Simulation summary

Ga2Ag2La (I4/mmm) by r2SCAN (remark: without LO-TO splitting) => highest zone-center phonon 219 cm-1
Ir2RuSi2 (P-3m1) by OFR2 => density of states within about 0.2 eV of the Fermi level 0.542 states/eV per atom
Ga3CuIn2O6 (C2/m), (001) plane strained biaxially by -1.5% by N12 => density of states within about 0.4 eV of the Fermi level 0.217 states/eV per atom
In2Mg (P-62m) by r2SCAN => resistivity from phonons at 300 K (in the basal plane) 15.29 μΩ cm, resistivity from phonons at 300 K (along c) 15.68 μΩ cm, electron-phonon coupling constant λ 1.037, electrons' mean free path at 300 K 5.980 nm